[r²SCAN-L] NbRu3 (No. 166): density of states within about 0.4 eV of the Fermi energy = 1.152 states/eV per atom
[RPA@r²SCAN] SrTaN2 (No. 166) (remark: doubtful: it includes the strain energy of another functional's geometry): E_f = -1.10 eV/atom
[HSE12+SOC] ScGe2SbSe2S3 (No. 8): calculated VBM–CBM gap = 1.36 eV
[r²SCAN+D3(BJ)] CdZn3S3Se (No. 25): average electron effective mass = 0.17 m_0
[r²SCAN] PdSnF6 (R-3) (remark: doubtful: two programs disagree under PBEsol): average volume per atom = 14.6 A^3/atom
[GGA-PBEsol] In2PdClBr3 (No. 38) (remark: without LO-TO splitting): highest Γ-point phonon frequency = 303 1/cm
[GGA-PBEsol] Ca2SF2 (P-3m1), +3% shear strain between [0001] and [1-100]: frequency of the lowest Γ-point optical mode (negative values denote imaginary frequencies) = 150.2 1/cm, mean clamped-ion dielectric constant = 3.450, n∞ (orientational average) = 1.857
[r²SCAN] Rb5AuI4 (No. 139), +1.5% (001) biaxial strain: E(ε) − E(0) = 1.932 meV/atom, mean in-plane stress (negative in compression) = 0.401 GPa
[r²SCAN-L] ZrTaNiSi3 (Amm2): E_f = -0.40 eV/atom
[r²SCAN] ZrMoZn4 (No. 216), -0.5% (111) biaxial strain: length of lattice vector a = 7.088 Å, calculated density = 8.371 g/cc, average nearest-neighbor distance = 2.635 Å, minimum distance from Zn to its nearest neighbors = 2.485 Å, maximum distance from Zn to its first-shell neighbors = 2.529 Å, strain component in the direction normal to (111) = 0.333 %
[MACE-MPA-0 (machine-learned potential)] PbSn3Te2Se2 (No. 65): bulk modulus = 40 GPa
[PET-OMat-S (machine-learned potential)] ScZr4NbSi4 (No. 83): frequency of the lowest Γ-point optical mode (negative values denote imaginary frequencies) = 118.2 1/cm
[r²SCAN] Zr2ZnN (P63/mmc): average volume per atom = 16.3 A^3/atom
[RPA@r²SCAN] WMoCSi (No. 25): E_f = 0.07 eV/atom
[GGA-PBEsol] B4P2BiSb (No. 115) (remark: without LO-TO splitting): highest Γ-point phonon frequency = 697 1/cm
[HSE06] SrBaSi (No. 131): calculated direct band gap = 0.252 eV